Calculated properties

α-cristobalite SiO2(101) with 4.9 single silanols per nm², etch step (*NH)SiF2(CH3) + HF(g) + NH3(g) → *NH2 + NH3(g) + SiF3(CH3)(g) (HF breaking the last Si-N back bond, with NH3 as the proton's relay), 1.63 nm² cell; RPBE//r²SCAN+rVV10 (remark: not checked against measurements; a proton is already shared or passed in the adsorbed state); co-adsorption energy of the two reactant molecules (negative if bound): -0.93 eV
GaN/SiO₂ heterostructure formed on the polar surfaces of GaN, N atom (bonded to 4 Ga at 1.87 to 1.98 Å; 2.0 Å from the defect's centre; 1.6 Å into the GaN from the interface at the Ga face (0001) of GaN) at a Ga dangling bond (backed by three N) (charge 0; spin moment 1 μB; 0.7 Å into the GaN from the interface at the Ga face (0001) of GaN) in a stack; HSE06 ΔSCF (remark: atoms' shifts narrowly missed their lab check; one small model of the interface; the mean of any spin-split line); defect-induced shift in the N 1s binding energy of the same atom: -0.08 eV
pristine (010) facet of β-phase Ga₂O₃, surface Ga atom (bonded to 3 O, and to Cl of the adsorbate; 0.1 Å below the adsorbate-free surface's top heavy atom; Ga-O 1.76 to 1.87 Å, Ga-adsorbate Cl 2.41 Å; one of 2 alike) beside reacted SiHCl3 (split into Cl2HSi (on Ga and O) and Cl (on Ga)), 0.73 nm⁻² coverage; r²SCAN ΔSCF on r²SCAN+rVV10 geometries (remark: its lab check passed, but had no case like this; the surface is metastable, as it has a lower form; its calibration, in a metal, may not carry over; other products may be lower); Ga 2p3/2 core ionization energy (relative to the vacuum level of the surface with no adsorbate, calibrated using one experimental peak): 1123.29 eV
an extra Mo atom in amorphous Ta3N5, charge +6, Fermi level at mid-gap, mean over cells' lowest sites; HSE06 on r²SCAN geometries (remark: not checked against measurements; a learned potential made the glass); solution energy relative to an isolated Mo atom: -8.71 eV
α-Al2O3 (space group R-3c), vacancy of O next to a vacancy of O, net spin 1 μB at charge +1 and 0 μB at charge 0; DD-r²SCAN (remark: such barriers missed their lab check, and real ones can be far lower); electron capture barrier from Marcus theory (initial charge state +1): 2.32 eV
NiSi₂ (space group Fm3̄m), fluorite lattice, pulled along [110], free to deform laterally and in shear; r2SCAN (remark: past the first instability in r2SCAN); [001] lateral strain at a longitudinal tensile strain of 17.5%: -6.3 %; [001] lateral strain at a longitudinal tensile strain of 20%: -6.4 %; [001] lateral strain at a longitudinal tensile strain of 22.5%: -6.1 %; [001] lateral strain at a longitudinal tensile strain of 25%: -5.1 %; [001] lateral strain at a longitudinal tensile strain of 27.5%: -0.5 %
NiAl/Ga₀.₆₇Sc₀.₃₃N/NiAl stack in short circuit ((0001)-oriented wurtzite film, Al-terminated (001) electrodes), 8-cation-plane film, minority cations ordered in zigzag chains, CsCl-prototype NiAl strained to the film's in-plane lattice, idealized abrupt single-domain geometry, layer index increasing along P; r²SCAN+rVV10 (remark: not checked against measurements); out-of-plane polar shift between the cation and anion sublattices at cation layer 7: 0.60 angstrom; out-of-plane polar shift between the cation and anion sublattices at cation layer 8: 0.65 angstrom
2H-WSe₂ (space group P63/mmc) with P replacing 1% of the Se atoms (3.2×10²⁰ cm⁻³), non-SOC calculation, bulk layered phase, ordered array of charge-neutral dopants, undoped lattice constants from r2SCAN+rVV10; TASK on r²SCAN+rVV10 geometries (remark: the same calculation in HSE06 missed its lab check; the sampled k-points may miss some valleys); hole optical effective mass (undoped host, same hole concentration, jellium background): 0.820 m_0; bare plasma energy of the undoped host with the same number of holes in jellium: 0.736 eV
acid dissociation [Sc(C₆H₄O₂)(H₂O)₄]⁺ ⇌ [Sc(C₆H₄O₂)(OH)(H₂O)₃] + H⁺ in water, ligand, in any protonation state: catecholate; ωB97M-V/SMD//B3LYP-D4 with no outer waters and a literature proton hydration energy (remark: this method missed its lab check; the method's mean absolute error on like measurements is 4.1 log units); acidity constant pK_a at 25 °C: 4.4; standard molar Gibbs energy of reaction at 25 °C: 24.9 kJ/mol
the reaction MoHCp2Cl* → MoCp2Cl* + H* on Mo(110); harmonic transition-state theory on optB88-vdW//rev-vdW-DF2 (remark: the same calculation in rev-vdW-DF2 missed its lab check on barriers; an adsorbate's ring lies on the surface, and has nearly left its metal); log10(k1/s⁻¹), forward step, T = 200 °C: 11.2; log10(k1/s⁻¹), forward step, T = 300 °C: 11.5; log10(k1/s⁻¹), forward step, T = 400 °C: 11.8; log10 of the reverse rate constant in s⁻¹ at 300 °C, per site at unit coverages: 11.7
rutile TiO2 with 1 Sc for Ti and 1 V for Ti in 16 formula units, lowest arrangement found, stress-free, space group Cm, the ideal rutile cell's axes a ≤ b; PBEsol (remark: not checked against measurements; undoped rutile TiO2 comes out much too soft; includes local shifts around the defects); average polar displacement of Ti along a: 0.003 angstrom; average polar shift of Ti in the b direction: 0.003 angstrom; mean polar displacement Δ_Ti along c: 0.026 angstrom
β-Si3N4(0001) with 6.0 NH2 and 6.0 NH per nm², etch step (*N)SiF3 + Cl2(g) → *NCl + SiClF3(g) (Cl2 breaking the last Si-N back bond; once the site has reacted with 2 HF; the site also has a dative bond), 1.50 nm² cell; HSE06-D3(BJ)//r²SCAN+rVV10 with a ωB97M-V cluster correction (remark: not checked against measurements; other bonds change too; the by-product is still bonded; the reference surface relaxed to a lower form); reaction energy before product desorption (relative to isolated reactants): -0.51 eV; desorption energy E_des of the volatile product: 0.58 eV
amorphous InGaZnO₄ with a low mass density of 5.24 g cm⁻³, mean spectrum of 8 random O atoms, quenched structure 8, no defects, broadening of 1 eV, energy axis shifted so the ZnO peak matches experiment; r²SCAN with a full core hole (remark: such values missed their lab check; a learned potential made the glass); O K-edge absorption threshold (taken at a cross-section of 0.25 Mb): 531.84 eV; spectral centroid Ec of the oxygen K-edge absorption in the range 528 to 548 eV: 538.35 eV; O K-edge XANES peak energy (peak 1 of 2): 534.0 eV; photon energy of O K-edge absorption peak 2 of 2: 537.6 eV
gaseous MgPhCl, name: chloro(phenyl)magnesium; binary-encounter-Bethe (BEB) theory on Hartree-Fock orbitals with an ωB97M-V threshold (remark: this method missed its lab check); maximum total EI cross section: 18.4 Å²
the reaction Ni(CH2CHCH)* → Ni* + CH2CHCH* on Al-terminated NiAl(100); optB88-vdW//rev-vdW-DF2 (remark: the same calculation in rev-vdW-DF2 missed its lab check); energy barrier for the surface reaction from the adsorbed initial state: 0.37 eV
Ge-O bond breaking in the cluster Ge(GeH₃)₂(OH)-OGeH₃, modelling the native oxide of germanium, by HF₂⁻ in aqueous solution, 3 additional explicit H₂O, etchant at 1 mol L⁻¹, associative reaction path; ωB97M-V/SMD//B3LYP-D4 (remark: this method missed its lab check); Gibbs energy change ΔG for forming the prereaction complex from the separated reactants at 25 °C: 17.6 kJ/mol; free energy of TS1 (Ge–F formation with H transfer) relative to the isolated reactants at 25 °C: 41.7 kJ/mol; free energy ΔG of the reaction intermediate referenced to infinitely separated reactants (adduct, 25 °C): 30.5 kJ/mol; ΔG of the product complex vs. separated reactants (25 °C): 25.1 kJ/mol